r²SCAN gives cubic TaPtAl intermetallic (F4̄3m) a ⟨ħω_LO⟩ of 27 meV. r²SCAN predicts that orthorhombic LaGaOS₂ (Pca2₁) has a ⟨ħω_LO⟩ of 42 meV. r²SCAN gives perovskite NdRhO3 (Pnma) a ⟨ħω_LO⟩ of 46 meV. r²SCAN gives cubic CaMgNiH₄ (calcium magnesium nickel hydride) (P2₁3) a ⟨ħω_LO⟩ of 33 meV. r2SCAN+rVV10 and r2SCAN gives orthorhombic Sr₂MgP₂ (strontium magnesium phosphide) (Ibam) a ⟨ħω_LO⟩ of 33 meV. r²SCAN gives ZnO (R3m) a ⟨ħω_LO⟩ of 70 meV. r²SCAN predicts that B4 MgS has a ⟨ħω_LO⟩ of 54 meV. r2SCAN+rVV10 and r2SCAN gives orthorhombic BaLaCuTe₃ (barium lanthanum copper telluride) (Pnma) a ⟨ħω_LO⟩ of 17 meV. r2SCAN+rVV10 and r2SCAN gives monoclinic CaNb₂F₁₂ (calcium niobium fluoride) (C2) a ⟨ħω_LO⟩ of 50 meV. r²SCAN predicts that monoclinic Ta₁₂MoO₃₃ (tantalum molybdenum oxide) (C2) has a ⟨ħω_LO⟩ of 72 meV. r²SCAN gives Ruddlesden-Popper SrSm₂Al₂O₇ a ⟨ħω_LO⟩ of 68 meV. r²SCAN predicts that MgAgAs-type ErPtSb has a ⟨ħω_LO⟩ of 17 meV.